Computed values

Nb_Ti (site 2 of 2) in Al5MoTi2 [P4/mmm, No. 123] (site fraction 1/8) was studied in LDA, where its DOS within ~0.4 eV of E_F equals 0.735 states/eV per atom.
Within r²SCAN, neutral V_Ge (site 1 of 3) in Au3Ge4La2Ni [P-4m2, No. 115] (30-atom host supercell) is found to have a DOS within ~0.4 eV of E_F of 0.490 states/eV per atom.
Within LDA, AuSiSr [P63/mmc, No. 194] (remark: doubtful) is found to have a DOS within ~0.4 eV of E_F of 0.597 states/eV per atom.
Neutral V_Hf in AlHfO6Sr2 [Fm-3m, No. 225] (40-atom host supercell) was studied in HSE (remark: doubtful: a missing or small moment may come from starting with too little spin, or none), where its DOS within ~0.4 eV of E_F equals 0.577 states/eV per atom.
CuPd2Sn [Pmmm, No. 47] was studied in LDA, where its DOS within ~0.4 eV of E_F equals 0.445 states/eV per atom.
Ga_B in orthorhombic ruthenium diboride (25% Ga substitution) was studied in revTPSS, where its DOS within ~0.4 eV of E_F equals 0.296 states/eV per atom.
Pb_Al (next to 1 N) in Al2AsIn3N4 [Cm, No. 8] (site fraction 1/6) was studied in HSEsol, where its DOS within ~0.4 eV of E_F equals 0.083 states/eV per atom.
CN4NbTa4 [P3m1, No. 156] was studied in TPSS, where its DOS within ~0.4 eV of E_F equals 0.320 states/eV per atom.
NbPtS4 [P-3m1, No. 164] was studied in LDA, where its DOS within ~0.4 eV of E_F equals 0.323 states/eV per atom.
dhcp iron monohydride was studied in HSE, where its DOS within ~0.4 eV of E_F equals 0.188 states/eV per atom, its electron spin polarization in an energy window around E_F equals -58.75 % and its maximum atom-resolved spin moment equals 2.947 μ_B.
Neutral Co_Ni in Al4CoIrNi2 [R-3m, No. 166] (32-atom host supercell) was studied in r2SCAN+rVV10, where its DOS within ~0.4 eV of E_F equals 0.303 states/eV per atom, its electron spin polarization in an energy window around E_F equals -4.52 %, its net spin magnetisation per cell equals 8.104 μ_B and its maximum atom-resolved spin moment equals 1.266 μ_B.
Within rMS-RPBEl, Ru substituting for Rh in TaMn4Rh [F-43m] (1 in 4) (remark: doubtful: the average over energy may be far from the value at the Fermi level itself, and can even change the other way) is found to have a DOS within ~0.4 eV of E_F of 1.120 states/eV per atom.
Cu3Sr [C2/m, No. 12] was studied in AM05, where its DOS within ~0.4 eV of E_F equals 0.449 states/eV per atom.
Te_Se (4-fold site) in Co4GaSe8 [I-4m2, No. 119] (site fraction 1/16) was studied in HSE03, where its DOS within ~0.4 eV of E_F equals 0.316 states/eV per atom.
C8Hf2Mo3Ta3 [P1, No. 1] was studied in r2SCAN+D3(BJ)-ATM, where its DOS within ~0.4 eV of E_F equals 0.287 states/eV per atom.
P substituting for Sb (3-fold site) in BaSb3 [C2/m] (1 in 24) was studied in N12, where its DOS within ~0.4 eV of E_F equals 0.236 states/eV per atom.